{"formula": "Hf(OtBu)4 adsorbed on amorphous HfO2 with 6.7 OH per nm²", "case": "molecular adsorption, coverage 0.42 nm⁻²", "xc": "r2SCAN+rVV10", "remark": "one small patch, and a learned potential made the glass", "minimum O-Hf distance between adsorbate O and surface Hf [Å]": 2.25, "minimum Hf-O distance between adsorbate Hf and surface O [Å]": 2.16, "min. d(H···O), H-bond with surface O-H as the donor [Å]": 1.61, "maximum adsorption-induced Hf–O bond length change [Å]": 0.316, "maximum adsorption-induced C–O bond length change [Å]": 0.044, "maximum adsorption-induced C–H bond length change [Å]": -0.010}